DFT results

FePd$_3$(100) (I4/mmm), film thickness 7.7 Å
functional: WC
total magnetic moment per atom: 1.05 μ_B/atom

Ni$_3$AgAl$_4$(11$\bar{2}$0) (R3m), film thickness 6.8 Å
functional: DFT-r2SCAN
total magnetic moment per atom: 0.25 μ_B/atom

FeCo$_5$(010) (Cmmm), film thickness 10.5 Å
functional: DFT-HSE06
total magnetic moment per atom: 2.07 μ_B/atom

Fe3Pt (I4/mmm), (100) surface, 7.3 Å film
functional: DFT-HSE06
remark: doubtful: the run may have ended in a false, metastable or unconverged electronic or spin state
total magnetic moment per atom: 2.45 μ_B/atom

HfZr2Ag, (110) film, about 9 Å thick, with Ti for the outermost Zr
functional: HISS
total magnetic moment per atom: 0.37 μ_B/atom

Cs$_2$MoOCl$_5$ (I4mm)
functional: r2SCAN+D3(BJ)
total magnetic moment per atom: 0.11 μ_B/atom

Hf$_3$V$_3$Nb$_2$Co$_4$ (I4/mmm)
functional: HSE12s
total magnetic moment per atom: 0.69 μ_B/atom

USbSe(100) (P4/nmm), film thickness 6.1 Å
functional: DFT-r2SCAN
total magnetic moment per atom: 0.86 μ_B/atom

K2CuO2, (110) film, about 11 Å thick (on the ordered crystal's own axes), with Hg for the outermost Cu
functional: DFT-PBEsol
total magnetic moment per atom: 0.10 μ_B/atom

Ir$_5$CoAl$_4$(110) (P4/mmm), film thickness 8.4 Å
functional: DFT-HSE06
total magnetic moment per atom: 0.33 μ_B/atom

Mn$_2$PtPd (Pmmm)
functional: DFT-PBEsol
remark: not the ground state
total magnetic moment per atom: 2.19 μ_B/atom

FeCo$_4$Ni$_8$ (C2/m)
functional: AM05
total magnetic moment per atom: 1.11 μ_B/atom

CoNiCu$_2$(11$\bar{2}$0) (P3m1), film thickness 6.2 Å
functional: DFT-r2SCAN
total magnetic moment per atom: 0.66 μ_B/atom

GdTaO4 (P2/c), (010) surface, 16.4 Å film
functional: DFT-HSE06
total magnetic moment per atom: 1.17 μ_B/atom

NiCu$_3$(11$\bar{2}$0) (R$\bar{3}$m), film thickness 3.7 Å
functional: DFT-r2SCAN
total magnetic moment per atom: 0.16 μ_B/atom

monoclinic La2NiRuO6 (010) surface (P21/c), 5.6-Å-thick slab
functional: HISS
remark: doubtful: the run may have ended in a false, metastable or unconverged electronic or spin state
total magnetic moment per atom: 0.30 μ_B/atom

Mn$_2$FePtNi$_2$(110) (P4mm), film thickness 3.8 Å
functional: DFT-PBEsol
total magnetic moment per atom: 2.08 μ_B/atom

L12 Mn$_3$Sb(111), film thickness 8.7 Å
functional: rev-vdW-DF2
total magnetic moment per atom: 2.03 μ_B/atom

Zr$_3$VTe$_8$ (R$\bar{3}$m)
functional: DFT (LDA)
total magnetic moment per atom: 0.12 μ_B/atom

Fe$_2$CoGe(110) (F$\bar{4}$3m), film thickness 6.0 Å
functional: DFT (LDA)
total magnetic moment per atom: 1.44 μ_B/atom

Pb2RuBiO6, (001) film, about 8 Å thick (on the ordered crystal's own axes), with Sn for the outermost Pb
functional: DFT (LDA)
total magnetic moment per atom: 0.22 μ_B/atom

MnGaB (Cmmm), (110) surface, 11.1 Å film
functional: optB88-vdW
total magnetic moment per atom: 0.29 μ_B/atom

MgMnF$_4$ (C2/c)
functional: r2SCAN+rVV10
total magnetic moment per atom: 0.83 μ_B/atom

Na$_2$PdCrF$_7$ (Imma)
functional: DFT-HSE06
remark: doubtful: a missing or small moment may come from starting with too little spin, or none
total magnetic moment per atom: 0.09 μ_B/atom

VIrCoAl (F$\bar{4}$3m)
functional: DFT-PBEsol
total magnetic moment per atom: 0.50 μ_B/atom

Pt3Ni2Au (P4/mmm)
functional: DFT-r2SCAN
total magnetic moment per atom: 0.46 μ_B/atom

BaRhBiO$_6$ (P312)
functional: DFT (LDA)
total magnetic moment per atom: 0.22 μ_B/atom

HfV$_2$SnS$_8$ (Pm), nanosheet, N = 2 layers
functional: rVV10
total magnetic moment per atom: 0.17 μ_B/atom

PdNi$_4$, (110) slab, approx. thickness: 8 Å, orientation: {210} (parent cubic basis), substitution: Pt for outermost Ni
functional: HSEsol
total magnetic moment per atom: 0.73 μ_B/atom

CaIrFeGe$_2$(100) (I$\bar{4}$m2), film thickness 6.1 Å
functional: DFT-PBEsol
total magnetic moment per atom: 0.44 μ_B/atom

CoAg3Cu2 (C2/m), (100) surface, 8.2 Å film
functional: DFT-r2SCAN
total magnetic moment per atom: 0.30 μ_B/atom

UPS(100) (P4/nmm), film thickness 7.4 Å
functional: DFT-PBEsol
total magnetic moment per atom: 0.61 μ_B/atom